{"compound": "ordered W0.5Mo0.5N", "space_group": "Pmm2", "system": "neutral molybdenum monovacancy (VMo), 32 atoms per supercell", "method": "PBE", "density of states within about 0.4 eV of the Fermi level [states/eV per atom]": 0.463}